DFT results

Q: What does DFT-PBE give for Li2CuTeS3I (space group Cm)?
A: The ⟨d_NN⟩ (Li site, 6-fold coordination) is 2.806 angstrom.